crystal; space group; method; calculated VBM–CBM gap [eV]
Ag3Cu3Pb2; Pmm2; PBE+SOC; 0.00